Calculated properties

An O atom (neighbours Zn at 1.92 Å (which has 4 O), Zn at 1.94 Å (4 O), Zn at 1.95 Å (4 O), Zn at 2.14 Å (4 O); 2.42 Å from the defect) at interstitial H (charge -1; as H on metal; nearest metals Zn at 1.6 Å, Zn at 1.7 Å, Zn at 2.7 Å, Zn at 2.7 Å and Zn at 2.8 Å) in amorphous ternary oxide containing indium and zinc in a mole ratio of 1 to 5 was studied in r²SCAN ΔSCF (remark: not checked against measurements; a learned potential made the glass; usually not the lowest form at this charge; without the cell's charged background, about 0.2 eV higher per unit of positive charge), where its XPS chemical shift ΔEb of the O 1s level relative to its mean in the defect-free film equals -0.23 eV.
An O atom (neighbours Ga at 1.81 Å (which has 4 O), Zn at 1.93 Å (4 O), In at 2.09 Å (5 O)) in non-crystalline In–Ga–Zn oxide with [In]:[Ga]:[Zn] = 1:3:2 (defect-free, melt-quenched sample 4) was studied in HSE06 ΔSCF on r²SCAN geometries (remark: not checked against measurements; a learned potential made the glass), where its XPS chemical shift ΔEb of the O 1s level relative to its mean in the defect-free film equals -0.24 eV.
Within HSE06 ΔSCF on r²SCAN geometries, an O atom (neighbours Ga at 1.86 Å (which has 4 O), Zn at 2.02 Å (4 O), Zn at 2.04 Å (4 O), In at 2.20 Å (5 O)) in amorphous In-Ga-Zn oxide (In:Ga:Zn = 2:1:3) (defect-free, quenched sample 2) (remark: not checked against measurements; a learned potential made the glass) is found to have a XPS chemical shift ΔEb of the O 1s level relative to its mean in the defect-free film of 0.77 eV.
An O atom (bonded to 2 Hf at 1.93 to 1.95 Å with an angle of 149°; 5.7 Å from the defect's centre; 4.8 Å into the amorphous HfO2 from the interface) at an O vacancy (charge 0; 1.7 Å into the amorphous HfO2 from the interface) in a stack of bilayer of a-HfO2 on top of a-Al2O3 was studied in HSE06 ΔSCF (remark: atoms' shifts narrowly missed their lab check; one small model of the interface), where its ΔBE(O 1s) vs. the interior mean of defect-free amorphous HfO2 equals -0.40 eV.
An O atom (neighbours Ga at 1.85 Å (which has 4 O), Zn at 2.05 Å (4 O), In at 2.20 Å (5 O), Zn at 2.26 Å (4 O); 2.93 Å from the defect) at an O vacancy holding one H (charge +1; as H on metal; the missing O was bonded to 2 Ga and 1 Zn; nearest metals Ga at 1.9 Å, Zn at 2.4 Å, Ga at 2.9 Å, Ga at 3.0 Å and In at 3.5 Å) in InGaZnO4 in the amorphous phase was studied in LAK ΔSCF on r²SCAN geometries (remark: not checked against measurements; a learned potential made the glass; without the cell's charged background, about 0.2 eV higher per unit of positive charge), where its XPS chemical shift ΔEb of the O 1s level relative to its mean in the defect-free film equals 0.51 eV.
The O atom (of those within 4 Å) whose 1s level changes most at interstitial H (charge -1) in non-crystalline In–Ga–Zn oxide with [In]:[Ga]:[Zn] = 3:1:1 was studied in r²SCAN ΔSCF (remark: not checked against measurements; a learned potential made the glass; without the cell's charged background, about 0.2 eV higher per unit of positive charge; most sites include a lasting rearrangement of the glass; most sites probably have a lower form), where its average O 1s binding energy shift of 16 sites with respect to the O average in the defect-free film equals -0.37 eV, its O 1s BE shift vs. the defect-free film's O mean (lowest of 16 sites) equals -0.90 eV and its O 1s BE shift vs. the defect-free film's O mean (highest of 16 sites) equals 0.71 eV.
Within HSE06 ΔSCF, an O atom (bonded to 3 Al at 1.71 to 1.87 Å; 2.7 Å from the defect's centre; 5.2 Å into the amorphous Al2O3 from the interface at the Ga face (0001) of Al0.25Ga0.75N) at an O vacancy (charge +1; spin moment 1 μB; 3.2 Å into the amorphous Al2O3 from the interface at the N face (000-1) of Al0.25Ga0.75N) in a stack of Al2O3 on Al0.25Ga0.75N(0001) (remark: atoms' shifts narrowly missed their lab check; one small model of the interface; the glass has partly ordered; the mean of any spin-split line) is found to have an O 1s chemical shift relative to the same atom in the absence of the defect of 0.69 eV.
An O atom (neighbours Ga at 1.86 Å (which has 4 O), In at 2.11 Å (5 O), In at 2.22 Å (5 O); 3.56 Å from the defect) at an O vacancy holding one H (charge -1; as H on metal; the missing O was bonded to 4 In; nearest metals In at 1.9 Å, In at 2.0 Å, In at 2.3 Å, In at 2.3 Å and Ga at 3.5 Å) in non-crystalline In–Ga–Zn oxide with [In]:[Ga]:[Zn] = 3:1:2 was studied in r²SCAN ΔSCF (remark: not checked against measurements; a learned potential made the glass; metals trap two of the electrons, and in HSE06 such forms are almost never as stable as charge +1; without the cell's charged background, about 0.2 eV higher per unit of positive charge), where its XPS chemical shift ΔEb of the O 1s level relative to its mean in the defect-free film equals -0.37 eV.
An In-for-Sn substitution adjacent to H at an interstitial site in rutile tin dioxide in P42/mnm (charge 0, atom: O with 1 H at 0.98 Å, 2 Sn at 2.15 to 2.17 Å and 1 In at 2.29 Å, 1.0 Å from the defect) was studied in HSE06 ΔSCF on r²SCAN geometries (remark: such values missed their lab check), where its O 1s core-electron binding energy shift (ΔCEBE) relative to the pristine lattice equals 2.00 eV.
An O atom (bonded to 1 Si at 1.60 Å and 1 Hf at 1.94 Å with an angle of 142°; 3.3 Å from the defect's centre; 1.3 Å into the amorphous SiO2 from the SiO2/HfO2 interface nearest the channel's lower face) at interstitial H (charge -1; 2.3 Å into the amorphous SiO2 from the SiO2/HfO2 interface nearest the channel's lower face) in a stack of HfO2 on SiO2/Si(110) was studied in HSE06 ΔSCF (remark: atoms' shifts narrowly missed their lab check; one small model of the interface; a bond of the stack has broken), where its O 1s BE shift vs. the mean BE inside defect-free a-SiO2 on the channel's top surface equals -1.29 eV.
An Al-for-Ga substitution adjacent to a Ga self-interstitial in beta-gallium oxide (charge +1, on the Ga site with 4 O at 1.84 to 1.87 Å, atom: O with 1 Al at 1.72 Å and 2 Ga at 1.85 to 1.92 Å, 1.7 Å from the defect) was studied in HSE06 ΔSCF on r²SCAN geometries (remark: such values missed their lab check), where its O 1s XPS chemical shift vs. the equivalent site in the defect-free crystal equals 0.41 eV and its ΔEB(O 1s) relative to the perfect-crystal O site average equals 0.54 eV.
Within r²SCAN ΔSCF on r²SCAN+rVV10 geometries, an O atom (in C4CoO4; bonded to C; O-C 1.15 Å; one of 6 alike) of reacted Co2(CO)8 (split into 2 × C4CoO4 (on Co and Si)) on clean CoSi2(111) with the surface stacking sequence Si/Co/Si (surface concentration Γ = 0.91 nm⁻²) (remark: not checked against measurements; other products may be lower) is found to have an O 1s CLS w.r.t. site-averaged C-bound O in Co2(CO)8(g) (adsorbate-free surface WF added) of -1.90 eV, an initial-state part of the O 1s shift (relative to O bonded to C in gaseous Co2(CO)8, the mean over its unlike such atoms, after adding the adsorbate-free surface's work function) of 0.05 eV and a final-state (screening) part of the O 1s shift (relative to O bonded to C in gaseous Co2(CO)8, the mean over its unlike such atoms, after adding the adsorbate-free surface's work function) of -1.95 eV.
Within PBEsol ΔSCF on r²SCAN+rVV10 geometries, an O atom (in C2F3O2; bonded to C; accepting an H bond from O) of the adsorbed product of the step OH* + CF3COOH → O2CCF3* + H2O on hydroxyl-covered (0001) face of alpha-Al2O3 bearing 15.3 bridged OH groups per square nanometre (surface concentration Γ = 0.73 nm⁻²) (remark: not checked against measurements; the product may have lower forms; less sure, as electrons probably drifted into a level that the hole pulls down) is found to have an O 1s XPS chemical shift referenced to the O atom bonded to C in the free CF3COOH molecule of -3.12 eV.
Within HSE06 ΔSCF, an O atom (bonded to 3 Al at 1.73 to 1.94 Å; 2.5 Å from the defect's centre; 5.1 Å into the amorphous Al2O3 from the interface) at an O vacancy (charge +2; 5.1 Å into the amorphous Al2O3 from the interface) in a stack of bilayer of a-Al2O3 on top of a-InGaZnO4 (remark: atoms' shifts narrowly missed their lab check; one small model of the interface; includes a wider rearrangement of the stack) is found to have an O 1s chemical shift relative to the same atom in the absence of the defect of 1.01 eV.
Within HSE06 ΔSCF on r²SCAN geometries, an O atom (neighbours Zn at 1.92 Å (which has 3 O), Zn at 1.96 Å (4 O), Zn at 2.03 Å (4 O), Zn at 2.06 Å (5 O); 2.75 Å from the defect) at an O vacancy (charge +2; the missing O was bonded to 1 In and 3 Zn; nearest metals In at 2.3 Å, Zn at 2.4 Å, Zn at 2.5 Å, Zn at 2.7 Å and Zn at 3.3 Å) in amorphous ternary oxide containing indium and zinc in a mole ratio of 1 to 2 (remark: not checked against measurements; a learned potential made the glass; without the cell's charged background, about 0.2 eV higher per unit of positive charge) is found to have a XPS chemical shift ΔEb of the O 1s level relative to its mean in the defect-free film of 0.50 eV.
An O atom (neighbours In at 2.07 Å (which has 5 O), Zn at 2.12 Å (4 O), In at 2.21 Å (6 O), In at 2.55 Å (5 O); 2.93 Å from the defect) at an O vacancy (charge +2; the missing O was bonded to 3 In; nearest metals In at 1.9 Å, In at 2.1 Å, In at 2.6 Å, Zn at 2.9 Å and Zn at 3.3 Å) in amorphous ternary oxide containing indium and zinc in a mole ratio of 1 to 1 was studied in HSE06 ΔSCF on r²SCAN geometries (remark: not checked against measurements; a learned potential made the glass; without the cell's charged background, about 0.2 eV higher per unit of positive charge), where its XPS chemical shift ΔEb of the O 1s level relative to its mean in the defect-free film equals 0.12 eV.
An O atom (in a molecule with no bond to the surface; bonded to C; accepting 2 H bonds from O) of intact adsorbed tBuCOOH on hydroxylated α-cristobalite SiO2(101) (single silanols, 4.9 OH/nm²) (surface concentration Γ = 0.61 nm⁻²) was studied in PBEsol ΔSCF on r²SCAN+rVV10 geometries (remark: not checked against measurements), where its core-level O 1s binding-energy shift (relative to O bonded to C in gaseous tBuCOOH) equals 0.14 eV.
An O atom (neighbours Zn at 1.91 Å (which has 4 O), Zn at 1.98 Å (4 O), In at 2.20 Å (5 O), In at 2.39 Å (6 O); 2.67 Å from the defect) at an O vacancy (charge +2; the missing O was bonded to 3 In and 1 Zn; nearest metals In at 2.2 Å, In at 2.6 Å, Zn at 2.7 Å, In at 2.7 Å and In at 3.3 Å) in non-crystalline In–Ga–Zn oxide with [In]:[Ga]:[Zn] = 2:1:1 was studied in LAK ΔSCF on r²SCAN geometries (remark: not checked against measurements; a learned potential made the glass; includes a lasting rearrangement of the glass; without the cell's charged background, about 0.2 eV higher per unit of positive charge), where its XPS chemical shift ΔEb of the O 1s level relative to its mean in the defect-free film equals 0.31 eV.
An O atom (bonded to 3 Al at 1.77 to 1.83 Å; 2.3 Å into the amorphous Al2O3 from the interface) in a stack of (001)Ge/Al2O3 structure was studied in r²SCAN ΔSCF on HSE06 geometries (remark: atoms' shifts narrowly missed their lab check; one small model of the interface), where its core-level shift (CLS) of O 1s from its mean binding energy at interior sites of the amorphous Al2O3 equals -0.28 eV.
Within PBEsol ΔSCF on HSE06 geometries, an O atom (bonded to 3 Al at 1.77 to 2.08 Å; 3.0 Å from the defect's centre; 3.4 Å into the amorphous Al2O3 from the interface at the Ga face (0001) of GaN) at an O vacancy (charge +2; 0.8 Å into the amorphous Al2O3 from the interface at the Ga face (0001) of GaN) in a stack of Al2O3 film on the GaN(0001) substrate (remark: atoms' shifts narrowly missed their lab check; one small model of the interface; the glass has partly ordered; includes a wider rearrangement of the stack) is found to have an O 1s chemical shift relative to the same atom in the absence of the defect of 0.89 eV, an O 1s ΔBE, initial-state part (with defect minus without, same atom) of 1.11 eV and a contribution of final-state screening to the oxygen 1s XPS shift compared with the same atom without the defect of -0.22 eV.
An O atom (bonded to 2 Si at 1.63 Å with an angle of 163°; 3.3 Å from the defect's centre; 2.2 Å into the amorphous SiO2 from the interface) at a Si dangling bond (backed by three Si) with added F (charge 0; at the interface) in a stack of (001)Si/SiO2 structure was studied in HSE06 ΔSCF (remark: atoms' shifts narrowly missed their lab check; one small model of the interface), where its ΔBE(O 1s) vs. the interior mean of defect-free amorphous SiO2 equals -0.14 eV.
An O atom (bonded to 1 H at 1.01 Å and 2 Si at 1.76 to 1.77 Å; 3.2 Å from the defect's centre; 0.9 Å into the amorphous SiO2 from the interface at the Si face (0001) of 4H-SiC) at a regular C-C bond (charge +2; 1.2 Å into the 4H-SiC from the interface at the Si face (0001) of 4H-SiC) in a stack of SiO2 on the {0001} faces of 4H-SiC (structural model 4) was studied in PBEsol ΔSCF on HSE06 geometries (remark: atoms' shifts narrowly missed their lab check; one small model of the interface; a bond of the stack has broken), where its ΔBE(O 1s) vs. the interior mean of defect-free amorphous SiO2 equals 2.35 eV, its initial-state (IS) core-level shift ΔEIS of O 1s, with the mean binding energy inside the defect-free amorphous SiO2 taken as zero equals 2.90 eV and its final-state shift ΔEFS(O 1s) vs. the mean line inside a-SiO2 without the defect equals -0.55 eV.
An O atom (in C4MoO4; bonded to C; O-C 1.17 Å; one of 2 alike) of reacted Mo(CO)6 (split into C4MoO4 (on Ir) and 2 × CO (on Ir)) on clean Ir(111) surface (surface concentration Γ = 0.98 nm⁻²) was studied in PBEsol ΔSCF on r²SCAN+rVV10 geometries (remark: not checked against measurements; other products may be lower), where its chemical shift ΔEb of the O 1s photoelectron line against C-bonded O in Mo hexacarbonyl vapour, on adding the substrate's work function before adsorption equals -3.21 eV.
A W-for-In substitution adjacent to an In vacancy in cubic indium oxide (charge 0, on the In site with 6 O at 2.18 Å and the In site with 6 O at 2.13 to 2.23 Å, atom: O with 1 W at 1.81 Å and 2 In at 2.25 to 2.48 Å, 1.8 Å from the defect) was studied in PBEsol ΔSCF on r²SCAN geometries (remark: such values missed their lab check), where its O 1s core-electron binding energy shift (ΔCEBE) relative to the pristine lattice equals 0.81 eV.